First-principles data

1. polar orthorhombic hafnium dioxide (Pca2₁, #29), substitutional tantalum on the hafnium site paired with substitutional yttrium on the hafnium site: r²SCAN (remark: some electrons of Ta_Hf–Y_Hf(-3) may be the host's own) metastable transition level above valence band (-2/-3) 4.45 eV